crystal  space group  theory  small-sphere absorption in water over the 400–700 nm range [μm²/μm³]  small-sphere absorption in water over the 700–1350 nm range [μm²/μm³]
RuSb2Te  Immm  r2SCAN+rVV10  6.7  1.9